revTPSS run on Ba2TiNbO6 (P4/mmm) (remark: doubtful: it includes the strain energy of another functional's geometry) finished: ΔE_f = -2.95 eV per atom
PET-OMAD-S (machine-learned potential) run on PbZn2PAs (P4mm) finished: ΔE_f = 0.00 eV per atom
DFT (PBE) run on Co3AgCuIn (P3m1) (remark: doubtful: it includes the strain energy of another functional's geometry) finished: ΔE_f = 0.43 eV per atom
PET-OMAD-S (machine-learned potential) run on Pt3Zn3Al2 (R3m) finished: ΔE_f = -0.46 eV per atom
DFT (PBE) run on ordered Ta1.5Nb1.5Pb (Pmm2) (remark: doubtful: it includes the strain energy of another functional's geometry) finished: ΔE_f = 0.22 eV per atom
DFT (r2SCAN) run on SrCaNCl (R3m) (remark: doubtful: it includes the strain energy of another functional's geometry) finished: ΔE_f = -1.74 eV per atom
PBE+D3(BJ) run on W3NbS8 (P-6m2) finished: ΔE_f = -1.01 eV per atom
DFT (PBE) run on Fe5Ni3 (Im-3m) finished: ΔE_f = 0.05 eV per atom
DFT (PBE) run on HfNbGe2O8 (I-4m2) finished: ΔE_f = -2.19 eV per atom
LAK run on ordered Na1.5Li0.5ZnS2 (Imm2) (remark: doubtful: it includes the strain energy of another functional's geometry) finished: ΔE_f = -1.16 eV per atom
PET-OMat-S (machine-learned potential) run on TaCo2Ag (P4/mmm) finished: ΔE_f = 0.10 eV per atom
DFT (PBE) run on cubic SrTiO3 finished: ΔE_f = -3.15 eV per atom [measured: formation enthalpy = -1670.7 kJ/mol (cubic, 298 K)]
MACE-MPA-0 (machine-learned potential) run on Li4Rh2HgPb (R3m) finished: ΔE_f = -0.27 eV per atom
r2SCAN+D3(BJ) run on ordered W0.25Mo0.75S2 (Imm2) finished: ΔE_f = -1.04 eV per atom
PBE+D4 run on AuBiSSe (R3m) (remark: doubtful: it includes the strain energy of another functional's geometry) finished: ΔE_f = -0.02 eV per atom
PET-MAD-S 1.6 (machine-learned potential) run on GaAl5N6 (P3m1) finished: ΔE_f = -1.48 eV per atom